First-principles data

HCOOH* → COOH* + H* on Mo(321) precovered with 1.2 C6H6/nm², cell cross-section 1.67 nm^2
functional: RPBE//rev-vdW-DF2
remark: the clean surface's cell may differ in width
energy of the transition state less that on the clean surface, both relative to the gas: -0.02 eV

(CH3)2NNH2* → N(CH3)2* + NH2* elementary step on ruthenium (0001) with 2.5 acac ligands per square nanometre, 1.59 nm² cell, acac: acetylacetonate
functional: r²SCAN+rVV10//rev-vdW-DF2
remark: the same calculation in rev-vdW-DF2 missed its lab check on clean surfaces' barriers; the clean surface's cell may differ in width
energy of the transition state less that on the clean surface, both relative to the gas: 0.94 eV

RhH(CO)4* → Rh(CO)4* + H* on Rh(111) precovered with 7.9 CO/nm², cell cross-section 1.01 nm^2
functional: rev-vdW-DF2
remark: this method missed its lab check on clean surfaces' barriers; the clean surface was searched harder than the layer; only an estimate, as no saddle converged; the clean surface's value is doubtful
energy of the transition state less that on the clean surface, both relative to the gas: 1.28 eV

the reaction Ir(EtCp)(cod)* → Ir(cyclo[C(CHCH3)CHCHCHCH])(cod)* + H* on Ir(211) precovered with 7.7 NH per nm², 1.82 nm² cell, cod: 1,5-cyclooctadiene
functional: RPBE//rev-vdW-DF2
remark: the clean surface was searched harder than the layer; it binds differently on the clean surface
energy of the transition state less that on the clean surface, both relative to the gas: 1.99 eV